First-principles data

- ZrTiZn10 [C2/m]: PET-OMAD-S (machine-learned potential) formation energy from the elements -0.17 eV atom⁻¹
- IrAgSn4 [P4/mmm]: DFT (r2SCAN) formation energy from the elements -0.06 eV atom⁻¹
- Mo3Ag [P2/m]: DFT (PBEsol) formation energy from the elements 0.37 eV atom⁻¹
- K2NaRhH6 [P-3m1]: hybrid DFT (HSE06) formation energy from the elements -0.42 eV atom⁻¹
- Zn3Pt6CoNi2 [C2/m]: AM05 (remark: doubtful: it includes the strain energy of another functional's geometry) formation energy from the elements -0.36 eV atom⁻¹
- Cs6OS2 [P-3m1]: DFT (r2SCAN) formation energy from the elements -1.17 eV atom⁻¹
- ScCu4In [F-43m]: WC formation energy from the elements -0.29 eV atom⁻¹
- Y4N3 [Pm-3m]: PET-MAD-S 1.6 (machine-learned potential) formation energy from the elements -1.67 eV atom⁻¹
- HfRuNiSi2 [I-4m2]: DFT (PBEsol) formation energy from the elements -0.77 eV atom⁻¹
- KNaHgTe2 [I-4m2]: MS2 formation energy from the elements -0.72 eV atom⁻¹
- MoPtNi2 [I4/mmm]: PET-OMat-S (machine-learned potential) formation energy from the elements -0.14 eV atom⁻¹
- SrGeSO6 [P312]: DFT (r2SCAN) formation energy from the elements -1.82 eV atom⁻¹